Simulation summary

formula; space group; system; functional; result
MnFe2CoNi2; P4/mmm; (110) slab, 6.9 Å film; r2SCAN; "spin polarisation near the Fermi level -59.40 %; largest spin moment on one atom 4.063 μB"
ordered Mg0.625Zn0.375; P6_3/mcm; -; r²SCAN-L; density of states within about 0.4 eV of the Fermi level 0.348 states/eV per atom